PBE gives ordered Cd0.5Zn0.5O in P3m1 (+1.5% biaxial strain in the (0001) plane) an energy relative to the unstrained cell of 2.579 meV/atom and a mean in-plane stress, positive in tension of 1.969 GPa.
PET-MAD-S 1.6 (machine-learned potential) gives BaNiS2 in P4/nmm (-2% uniaxial strain along [110]) an energy relative to the unstrained cell of 4.060 meV/atom and a uniaxial stress, positive in tension of -3.070 GPa.